When triclinic Ag2PdCoF6 [P-1, #2] is calculated with HSE06, the net magnetization is 0.3 μB per atom. We ran r2SCAN on FeCoSi [Pnma] and found that its net magnetization is 1.1 μB per atom. When tetragonal Ir5Co4 [I4/mmm, #139] is calculated with SOGGA (remark: not the ground state), the net magnetization is 0.7 μB per atom. We ran r2SCAN on orthorhombic K2AuCoO4(010) surface [Amm2, #38] (4.4 Å film) and found that its net magnetization is 0.2 μB per atom. We ran r2SCAN on tetragonal Ta2TiO6(001) surface [P4_2/mnm, #136] (17.8 Å film) and found that its net magnetization is 0.1 μB per atom. When the (100) surface of U2Co2Al [P4/mbm] (14.0 Å film) is calculated with LDA, the net magnetization is 0.2 μB per atom. When Ru4IrRhCo8 [Pm] is calculated with MVS (remark: doubtful: the run may have ended in a false, metastable or unconverged electronic or spin state), the net magnetization is 1.2 μB per atom. We ran r2SCAN on rhombohedral CoOsF6(11-20) surface [R-3, #148] (10.4 Å film) and found that its net magnetization is 0.8 μB per atom. We ran r2SCAN on hexagonal FeGa2Al6 [P-62m, #189] and found that its net magnetization is 0.1 μB per atom. We ran r²SCAN+rVV10 on the (110) surface of NaFeGe2O6 [C2/c] (13.1 Å film) (remark: not the ground state) and found that its net magnetization is 0.5 μB per atom. When tetragonal ordered FeGa0.2Al0.8(110) surface [P4/mmm, #123] (4.0 Å film) is calculated with PBEsol, the net magnetization is 1.0 μB per atom. When the (10-11) surface of MnSn [P6/mmm] (10.6 Å film) is calculated with HSE06, the net magnetization is 1.9 μB per atom. When tetragonal MnPd4Cu4 [I4/mmm, #139] is calculated with HSE06, the net magnetization is 0.5 μB per atom. We ran r2SCAN on triclinic VO2 [P-1, #2] and found that its net magnetization is 0.3 μB per atom. We ran LDA on the (100) surface of NpAsTe [P4/nmm] (10.1 Å film) and found that its net magnetization is 1.2 μB per atom. We ran r2SCAN on rhombohedral KPrO2 [R-3m, #166] and found that its net magnetization is 0.5 μB per atom. We ran r2SCAN on Hf8Co4Cu3Rh [I4/mmm] and found that its net magnetization is 0.2 μB per atom. We ran r2SCAN on PuIr2Si2 [P4/nmm] (remark: not the ground state) and found that its net magnetization is 1.0 μB per atom. We ran PBEsol+SOC on tetragonal NdRuAsO(100) surface [P4/nmm, #129] (4.0 Å film) and found that its net magnetization is 0.7 μB per atom. When hexagonal NbMnAs [P-62m, #189] is calculated with HSE12s (remark: not the ground state), the net magnetization is 1.3 μB per atom. We ran LDA (VWN) on Fe3PbGe2 [P6/mmm] and found that its net magnetization is 0.5 μB per atom. We ran HSE06 on tetragonal ZrMnPt2(100) surface [I-4m2, #119] (3.9 Å film) and found that its net magnetization is 1.3 μB per atom. When tetragonal BaLaFeO4(100) surface [I4mm, #107] (3.8 Å film) is calculated with PBEsol, the net magnetization is 0.7 μB per atom. We ran HSE06 on cubic Cs2MnBr6(110) surface [Fm-3m, #225] (11.2 Å film) and found that its net magnetization is 0.3 μB per atom.